Calculations on Zn7Ta (space group Fm-3m) (+1.5% strain applied along the [111] axis) with HSEsol yield a density of states within about 0.2 eV of the Fermi level of 0.180 states/eV per atom.

Calculations on TaNb9 (space group P4/mmm) (+2% biaxial strain in the (001) plane, other dimensions held) with rMS-RPBEl (remark: doubtful: the k-mesh, or the interpolation on it, may be too coarse) yield a density of states within about 0.2 eV of the Fermi level of 1.670 states/eV per atom.

Calculations on RhMoTi2 (space group Fm-3m) with LAK yield a density of states within about 0.2 eV of the Fermi level of 0.881 states/eV per atom and a mean Fermi velocity of 3.787 10⁵ m/s.

With HSE06+D3(BJ), we obtain for 1T-TaTe2 (space group P-3m1) a density of states within about 0.2 eV of the Fermi level of 0.444 states/eV per atom and a mean Fermi velocity of 6.925 10⁵ m/s.